crystal	symmetry	case	functional	mean transverse strain ε_trans [%]
SnBiSbSe₄	R3m	uniaxial strain ∥ [0001]: +2%	r2SCAN meta-GGA	-0.640
Mg₂SnSiO₆	R3	uniaxial strain ∥ [0001]: +2.4%	DFT (PBE)	-0.321
Hf₃Si₃N₈	R3	uniaxial strain ∥ [0001]: +0.75%	DFT (PBE)	-0.225
HfTi₃AlN₃	P3̄m1	uniaxial strain ∥ [0001]: +0.5%	DFT-LDA	-0.105